{"formula": "low-density amorphous structure of InGaZnO4 at 5.53 grams per cubic centimetre", "case": "O atom (neighbours Ga at 1.82 Å (which has 4 O), Zn at 2.02 Å (5 O), In at 2.08 Å (5 O); 2.38 Å from the defect) at an O vacancy (charge +2; the missing O was bonded to 1 In and 2 Ga; nearest metals In at 2.3 Å, Ga at 2.5 Å, Zn at 2.9 Å, Ga at 3.1 Å and Ga at 3.5 Å)", "xc": "r²SCAN", "remark": "such values missed their lab check; a learned potential made the glass", "C_Q (e²qQ/h) of ¹⁷O [MHz]": 5.73, "quadrupolar asymmetry parameter ηQ": 0.44}